DFT results

Compound & Space group & Case & Method & Remark & Result \\
\hline
Sn$_{3}$Se$_{4}$(110) & C2/m & 11.5 Å film & r²SCAN & - & ionization potential 4.97 eV \\
Ti$_{4}$CO$_{5}$ & C2/m & - & GGA-PBEsol & - & lowest optical phonon at the zone centre (negative if imaginary) 113.8 cm⁻¹ \\
MoNi$_{8}$ & I4/mmm & neutral $\mathrm{Mo_{Ni}}$ (next to 2 Mo and 10 Ni), 27-atom cell, Mo-rich & HSE & doubtful: it includes the strain energy of another functional's geometry & formation energy 0.53 eV \\
Rh$_{8}$Sn & I4/mmm & - & PET-OMat-S (machine-learned potential) & - & volume 14.7 Å³/atom \\